We ran DFT (r2SCAN) on Nb2Ru2C3 (C2/m) (+2% (010) biaxial strain) and found that its longest distance from C to its first shell of neighbours is 2.270 Å and its strain normal to the (010) plane is -1.501 %. We ran PET-OMat-S (machine-learned potential) on In3Fe (P4_2/mnm) (remark: without LO-TO splitting) and found that its top optical phonon is 251 cm-1.